crystal	symmetry	system	method	remark	result
C11b FeAl₂	-	-	PET-OMAD-S (machine-learned potential)	-	elastic constant C44 148.4 GPa; highest zone-centre vibration of the computed cell 449.4 cm⁻¹; Poisson's ratio (Hill average) 0.236; longitudinal speed of sound in a polycrystal 7.477 km/s; transverse speed of sound in a polycrystal 4.392 km/s; elastic Debye temperature 625.5 K
orthorhombic PbZn₃Se₃Te	Pmm2, No. 25	-	r²SCAN+rVV10	doubtful: it includes the strain energy of another functional's geometry	energy of formation -0.58 eV/atom
BSi2As	I-42d	+0.5% biaxial strain in the (100) plane	HSE06	-	lowest optical phonon at the zone centre (negative if imaginary) 157.7 cm⁻¹
monoclinic Zn₂VO₄	C2/m, No. 12	-	HISS	-	volume 11.1 Å³/atom
hexagonal W₂GaC	P6₃/mmc, No. 194	pressure: 4.5 GPa	PBEsol	-	lowest optical phonon at the zone centre (negative if imaginary) 61.97 cm⁻¹
rhombohedral CdAl₄P₄S	R3m, No. 160	-	PBEsol	-	hole mass (harmonic mean over directions) 0.412 m_e; shear modulus (Hill average) 38.75 GPa; Young's modulus (Hill average) 100.4 GPa; elastic constant C11 140.2 GPa; elastic constant C12 53.97 GPa
tetragonal Sc₂AlN₃	I4/mmm, No. 139	[001] axis strained uniaxially by +0.75%	r2SCAN	-	volume 10.6 Å³/atom
hexagonal V₂Pt₃Ir₃	P-6m2, No. 187	-	r2SCAN	-	resistivity from phonons at 300 K (in the basal plane) 43.51 μΩ cm; resistivity from phonons at 300 K (along c) 29.81 μΩ cm; electron-phonon coupling constant λ 0.465; electrons' mean free path at 300 K 3.571 nm
trigonal Sn₂SiGe₃	P3m1, No. 156	-	r2SCAN	-	density of states within about 0.2 eV of the Fermi level 0.033 states/eV per atom
trigonal Nb₃VP₄	P3m1, No. 156	-	r2SCAN	-	lowest optical phonon at the zone centre (negative if imaginary) 117.0 cm⁻¹
tetragonal YAlSbAsO₈	I-4m2, No. 119	-	AM05	-	mean electron mass 0.34 m_e
Mg3SSe2	P3m1	-	r2SCAN	-	computed smallest direct gap 3.411 eV